Computed values

TiAcO3Cl in C2/m, #12 | r2SCAN shifted to the HSE06 gap | direct absorption onset at α = 1 μm⁻¹: 5.05 eV | calculated E_onset − Eg: 0.14 eV | direct absorption onset at α = 10 μm⁻¹: 5.07 eV | α at 589 nm (direct transitions only): 0.00 per μm | theoretical maximum power conversion efficiency of a 0.5 μm thick solar cell from direct absorption: 0.0 %
C28H26N2Te2 in P-1, #2 | r2SCAN+rVV10 | hole effective mass mh* at 7° from [010]: 1.2 m0 | mh* (7° from a*): 3.0 m0
ScBaF6 in R-3m, #166 | DFT (r2SCAN) | net magnetic moment μ: 0.12 Bohr magnetons per atom
OsScNa2O6 in C2/m, #12 | hybrid DFT (HSE06) | calculated Eg (direct): 0.92 eV
GaY4SiN in Cmcm, #63 | DFT (r2SCAN) | reflectivity (450 nm): 39 % | reflectivity (550 nm): 42 % | reflectivity (633 nm): 49 % | reflectivity (650 nm): 50 %
Pt5Sc3 in Cmmm, #65 | DFT (r2SCAN) | energy width ΔE of the hyperbolic window: 0.00 eV | interband ε2 averaged over 800–2500 nm: 39
Cr30U2P19 in P-6, #174 | DFT (r2SCAN) | Bader volume averaged over U sites: 18.6 Å3 | Bader volume averaged over Cr sites: 10.4 Å3 | Bader volume averaged over P sites: 16.7 Å3
InRhAu2 in P4/mmm, #123 | DFT (r2SCAN) | resistivity × MFP, worst axis: 45.5 ×10⁻¹⁶ Ω m²